First-principles data

Cu1 In1 Pd4 (C2/m, monoclinic) / r²SCAN / ΔHf -0.3 eV per atom
O1 Ra1 S1 Zn1 (Cmcm, orthorhombic) / r²SCAN / ΔHf -2.0 eV per atom
Au1 N1 Sc1 Ti2 (P4/mmm, tetragonal) / r²SCAN / ΔHf -1.2 eV per atom
F4 K1 Ti1 (Pnma, orthorhombic) / r²SCAN+U / ΔHf -3.5 eV per atom
LiCuNb2O6 (R3) / r²SCAN / ΔHf -2.4 eV per atom
C16H12O2 (P21) / r²SCAN+rVV10 / ΔHf -0.1 eV per atom
Ge2 O8 Pa1 Sm1 (I-4m2, tetragonal) / r²SCAN / ΔHf -2.9 eV per atom
Br12 Tl5 U2 (C2/m, monoclinic) / r²SCAN+U / ΔHf -1.3 eV per atom
Ca2Cu4Ga3Sn (P-4m2) / r²SCAN / ΔHf -0.3 eV per atom
Ba2Pt(OH)8 (Pbca) / r²SCAN / ΔHf -1.5 eV per atom
Bi7 La2 O14 (P1, triclinic) / r²SCAN+rVV10 / ΔHf -1.8 eV per atom
Cs1 Cu1 F6 Sc1 (Imma, orthorhombic) / r²SCAN / ΔHf -3.2 eV per atom
Ca1 Rh3 Si2 (P6/mmm, hexagonal) / r²SCAN / ΔHf -1.0 eV per atom
V3WO4(PO4)4 (P2) / r²SCAN+U+rVV10 / ΔHf -2.4 eV per atom
Cs2 O14 Po2 U3 (P-1, triclinic) / r²SCAN / ΔHf -2.5 eV per atom
B4 Re1 Tb1 (Pbam, orthorhombic) / r²SCAN / ΔHf -0.6 eV per atom